| formula | symmetry | case | theory | remark | result |
|---|---|---|---|---|---|
| V3N | P6322 | - | HSE06 | - | mean density of states in a window of roughly ±0.2 eV centred on E<sub>F</sub> 0.656 states/eV per atom |
| InGa<sub>2</sub>N<sub>2</sub>As | P3m1, trigonal | +3.6% biaxial strain in the (10-10) plane | HISS | - | mean atomic volume 16.6 A^3/atom |
| Pt-Zn-Al compound PtZn<sub>2</sub>Al | P6<sub>3</sub>/mmc, hexagonal | - | r²SCAN+SOC | - | heat of formation -0.57 eV/atom |
| RuNiCu2Al4 | Pmmm | - | LDA | - | calculated E<sub>g</sub> 0.00 eV |
| Ag2HgSnTe4 | I-42m, tetragonal | - | PET-OMAD-S (machine-learned potential) | - | heat of formation -0.09 eV/atom |
| MgZnSn2As4 | Pc | - | PBEsol | doubtful: the gap is so narrow that the bands may be inverted | direction-averaged hole mass m<sub>h</sub> (harmonic mean) 0.070 mₑ |
| CaZn<sub>4</sub>Se<sub>4</sub>Te | Imm2, orthorhombic | - | r2SCAN | - | low-frequency dielectric constant 9.6 |
| InAlGaAs<sub>2</sub>P | Cm, monoclinic | - | PBEsol | - | heat of formation -0.30 eV/atom |